First-principles data

Y2CuO4 (Cmce), Zr substituting for Y, 1 in 8 / PBEsol / density of states within about 0.4 eV of the Fermi level: 0.130 states/eV per atom
Zr4NbC2N3 (#160), Sn replacing Zr (SnZr) (site 2 of 4), with 6.25% tin / r2SCAN (remark: doubtful: the cells may differ in a second way, such as a distortion that only some of them made, so their differences needn't come from the stated change) / density of states within about 0.4 eV of the Fermi level: 0.251 states/eV per atom
Ta2Nb2V3C7 (R-3m) / PBEsol / density of states within about 0.4 eV of the Fermi level: 0.456 states/eV per atom
Ti13Mo13Si2C24 (#1), middle dopant pair / HISS / density of states within about 0.4 eV of the Fermi level: 0.063 states/eV per atom
zirconium tungsten molybdenum sulfide ZrWMo2S8 (#156), Bi replacing Zr (BiZr), sublattice concentration 1/4 / r2SCAN / density of states within about 0.4 eV of the Fermi level: 0.123 states/eV per atom
A15 Mo3Si (#223), Sn replacing Si (SnSi), sublattice concentration 1/8 / r2SCAN+D3(BJ)-ATM / density of states within about 0.4 eV of the Fermi level: 0.468 states/eV per atom
Sn4Si4C5Ge3 (#1) / PBEsol / density of states within about 0.4 eV of the Fermi level: 0.112 states/eV per atom
Pt5Ni6 (P1) / HSE06 / density of states within about 0.4 eV of the Fermi level: 0.318 states/eV per atom / spin polarisation near the Fermi level: -30.33 % / largest spin moment on one atom: 1.238 μB